Simulation summary

A pair made of a substitutional Au atom and a substitutional C atom in diamond cubic Si (space group Fd-3m, #227) (charge -1, spin 1, about C3v symmetry, nucleus: Au with 1 C at 2.26 Å and 3 Si at 2.46 to 2.47 Å, part of the defect and with the most spin) was studied in PBEsol on HSE06 geometries (remark: transition-metal guests' couplings missed their lab check; the orbital term is left out, and may be large), where its ¹⁹⁷Au Fermi contact term a_iso equals -14.4 MHz and its b(¹⁹⁷Au) (A∥ = A_iso + 2b) equals -6.36 MHz.